Computed values

Calculations on Be2SeS (I-42d) with DFT (r2SCAN) yield an electron effective mass of 0.37 mₑ.
With DFT (r2SCAN), we obtain for In3Au3Cu2Pd (P-62m, hexagonal) a D(EF) of 0.36 per eV per atom.